When a free-standing (01-12) film of 8 cation layers cut from α (corundum, R-3c) Al2O3 (indexed on a 4.8 × 4.8 × 13.0 Å cell, with 2 H2O taken up on each face per 24 Å² cell) is calculated with r2SCAN on r2SCAN+rVV10 geometries (remark: not checked against measurements), the energy above the bulk α polymorph (corundum, R-3c) plus free H2O at 0 K is -56.8 meV per cation.